First-principles data

According to GGA-PBE, a neutral Li interstitial defect in Al1 As3 Ga2 (P3m1, No. 156) (36-atom supercell) has a greatest distance moved by any host atom of 0.120 Å.

At the GGA-PBEsol level, a neutral O interstitial defect in wurtzite BN (36-atom supercell) shows a greatest distance moved by any host atom of 0.613 Å.

At the r2SCAN meta-GGA level, a neutral Ga self-interstitial in Al3 Ga2 In1 N6 (Pm, No. 6) (24-atom supercell) shows a greatest distance moved by any host atom of 1.372 Å.

At the r2SCAN meta-GGA level, a neutral O interstitial in ScInN2 (P3m1) (36-atom cell) shows a greatest distance moved by any host atom of 0.674 Å.

At the GGA-PBE level, a neutral O interstitial defect in α-CaAlF<sub>5</sub> (C2/c, No. 15) (28-atom supercell) shows a greatest distance moved by any host atom of 1.325 Å.

According to GGA-PBE, a neutral vacant O site (site 3 of 4) in Ba1 Ca1 O6 Ti2 (P4mm, No. 99) (30-atom supercell) has a greatest distance moved by any host atom of 0.363 Å.

According to GGA-PBEsol, a neutral Na self-interstitial in Cd3 Na2 S4 (P-43m, No. 215) (36-atom supercell) has a greatest distance moved by any host atom of 0.166 Å.

At the GGA-PBEsol level, a neutral O self-interstitial in Cu3 Li1 O2 (R-3m, No. 166) (24-atom supercell) shows a greatest distance moved by any host atom of 0.613 Å.

According to GGA-PBE, a neutral W self-interstitial in C1 Ti1 W1 (P3m1, No. 156) (27-atom supercell) has a greatest distance moved by any host atom of 0.321 Å.

According to GGA-PBEsol, a neutral Sn self-interstitial in S7 Sn4 Te1 (R3m, No. 160) (24-atom supercell) has a greatest distance moved by any host atom of 0.156 Å.

According to DFT-LDA, a neutral vacant O site in tetragonal HfO<sub>2</sub> (biaxially strained by +2.25% in the (001) plane, cell of 24 atoms) has a greatest distance moved by any host atom of 0.084 Å.

According to GGA-PBEsol, a neutral Si self-interstitial in Ge2 Si1 Sn1 (P-4m2, No. 115) (32-atom supercell) has a greatest distance moved by any host atom of 0.188 Å.

According to GGA-PBEsol, a neutral H interstitial defect in O4 Ti1 Zr1 (I4<sub>1</sub>/a, No. 88) (24-atom supercell) has a greatest distance moved by any host atom of 0.265 Å.

According to GGA-PBEsol, a neutral O interstitial in Ga2AlP3 (I-4m2) (30-atom cell) has a greatest distance moved by any host atom of 0.441 Å.

At the GGA-PBE level, a neutral O vacancy (next to 1 Nb) in ScNbO4 (P21) (24-atom cell) shows a greatest distance moved by any host atom of 0.985 Å.

According to GGA-PBE, a neutral Li interstitial in Sn2GeSi (P3m1) (36-atom cell) has a greatest distance moved by any host atom of 0.102 Å.

At the PBE+D3(BJ) level, a neutral O interstitial defect in Mo1 S8 Ta2 W1 (Pmm2, No. 25) (24-atom supercell) (remark: doubtful: the cell, or its vacuum, may be too small for this result) shows a greatest distance moved by any host atom of 0.632 Å.

At the GGA-PBEsol level, a neutral I interstitial in BaSrPI (R3m) (28-atom cell) shows a greatest distance moved by any host atom of 3.772 Å.

At the GGA-PBE level, a neutral vacant O site (site 3 of 4) in Hf1 O8 Si2 Sn1 (Cmm2, No. 35) (24-atom supercell) shows a greatest distance moved by any host atom of 0.655 Å.

According to GGA-PBEsol, a neutral O interstitial defect in Cu4 Li1 Y1 (F-43m, No. 216) (24-atom supercell) has a greatest distance moved by any host atom of 0.319 Å.

According to GGA-PBEsol, a neutral H interstitial in NaAg2 (Fd-3m) (24-atom cell) has a greatest distance moved by any host atom of 0.091 Å.

According to GGA-PBEsol, a neutral H interstitial in HfZrTiGeO8 (I-4) (24-atom cell) has a greatest distance moved by any host atom of 0.404 Å.

At the GGA-PBEsol level, a neutral Cu interstitial defect in O3 Si1 Zn1 (P-1, No. 2) (30-atom supercell) shows a greatest distance moved by any host atom of 0.374 Å.

At the GGA-PBE level, a neutral N self-interstitial in Mo1 N2 W1 (P6<sub>3</sub>/mmc, No. 194) (32-atom supercell) shows a greatest distance moved by any host atom of 0.666 Å.

At the r2SCAN meta-GGA level, a neutral Cu interstitial defect in C6 Ge1 Si5 (P3m1, No. 156) (48-atom supercell) shows a greatest distance moved by any host atom of 0.118 Å.

At the GGA-PBE level, a neutral vacant Cs site in Cs3 N2 Y3 (P-62m, No. 189) (24-atom supercell) shows a greatest distance moved by any host atom of 0.528 Å.

According to GGA-PBEsol, a neutral Cs self-interstitial in Ag2 Cs1 I3 (Cmcm, No. 63) (24-atom supercell) has a greatest distance moved by any host atom of 2.359 Å.

According to rev-vdW-DF2, a neutral H interstitial defect in Cd1 Cl4 O1 Tl4 (I4/mmm, No. 139) (30-atom supercell) has a greatest distance moved by any host atom of 0.604 Å.

According to r2SCAN meta-GGA, a neutral O vacancy (site 5 of 6) in Sn9Si3O16 (C222) (28-atom cell) has a greatest distance moved by any host atom of 0.378 Å.

According to GGA-PBE, a neutral F interstitial defect in Li1 Mg1 N1 (Imm2, No. 44) (biaxially strained by -2.4% in the (110) plane, cell of 24 atoms) has a greatest distance moved by any host atom of 0.102 Å.

At the GGA-PBEsol level, a neutral Li interstitial defect in α-quartz SiO<sub>2</sub> (27-atom supercell) shows a greatest distance moved by any host atom of 0.179 Å.

At the r2SCAN meta-GGA level, a neutral F interstitial defect in Cu3 N1 (Pm-3m, No. 221) (32-atom supercell) shows a greatest distance moved by any host atom of 0.031 Å.